- orthorhombic V4BC2 (Cmcm, no. 63): phonons alone in r²SCAN, at 300 K electronic mean free path ℓ at T = 300 K calculated with r²SCAN 3.3 nm
- Ho3Ni6In2 (Im-3m): phonons alone in r²SCAN, at 300 K electronic mean free path ℓ at T = 300 K calculated with r²SCAN 3.7 nm
- cubic PtAg3 intermetallic (Pm-3m, no. 221): phonons alone in r²SCAN, at 300 K electronic mean free path ℓ at T = 300 K calculated with r²SCAN 42.8 nm
- monoclinic Er6BeS5 (erbium beryllium sulfide) (C2/m, no. 12): phonons alone in r²SCAN, at 300 K electronic mean free path ℓ at T = 300 K calculated with r²SCAN 8.5 nm
- monoclinic Ho4BBr5 (C2/m, no. 12): phonons alone in r²SCAN, at 300 K electronic mean free path ℓ at T = 300 K calculated with r²SCAN 4.8 nm
- monoclinic La5Hg2 intermetallic (C2/c, no. 15): phonons alone in r²SCAN, at 300 K electronic mean free path ℓ at T = 300 K calculated with r²SCAN 1.1 nm
- orthorhombic Zr3Rh3Ga intermetallic (Cmcm, no. 63): phonons alone in r²SCAN, at 300 K electronic mean free path ℓ at T = 300 K calculated with r²SCAN 3.0 nm
- rhombohedral B13C2: phonons alone in r²SCAN, at 300 K electronic mean free path ℓ at T = 300 K calculated with r²SCAN 4.4 nm
- Sc3CO2 (Immm): phonons alone in r²SCAN, at 300 K electronic mean free path ℓ at T = 300 K calculated with r²SCAN 12.0 nm
- Zr2AlSi (Amm2): phonons alone in r²SCAN, at 300 K electronic mean free path ℓ at T = 300 K calculated with r²SCAN 8.2 nm
- monoclinic Ca2Rh3Si5 (calcium rhodium silicide) (C2/c, no. 15): phonons alone in r²SCAN, at 300 K electronic mean free path ℓ at T = 300 K calculated with r²SCAN 4.6 nm
- MoSi (P213): phonons alone in r²SCAN, at 300 K electronic mean free path ℓ at T = 300 K calculated with r²SCAN 1.5 nm